Simulation summary

stibnite Sb2S3 [Pnma], interstitial Ar
functional: DD-RSH-CAM
remark: this charge state isn't settled
shortest Ar–S bond length, q = 0: 2.93 Å
shortest Ar–S bond length, q = -2: 2.96 Å